Nb$_2$Se (space group C2/m) was studied in r²SCAN+rVV10, where its middle principal plasma frequency normalised by the highest equals 0.89, its fraction of incident solar radiation absorbed by a flat surface equals 43 %, its luminous transmittance in daylight (10 nm film) equals 22 %, its Q$_{LSP}$ (−ε′/ε″) at 633 nm equals 0.00, its reflectance R at λ = 633 nm equals 53 % and its polarization contrast in reflectance at 633 nm equals 4 points.